First-principles data

Within HSE06, hexagonal Ge2K3LuO7 [P63/mmc, No. 194] is found to have a calculated E_g^dir of 4.83 eV and a calculated E_g (with SOC) of 4.76 eV.
Rb2UI2Br4 [C2/m] was studied in HSE06, where its calculated E_g^dir equals 2.92 eV.
monoclinic BiBr8KSn2 [P2/m, No. 10] was studied in r²SCAN+rVV10, where its calculated E_g^dir equals 2.16 eV and its calculated E_g (with SOC) equals 1.32 eV.
monoclinic C14H13N3O6 [P21, No. 4] was studied in HSE06, where its calculated E_g^dir equals 3.01 eV and its calculated E_g (with SOC) equals 3.01 eV.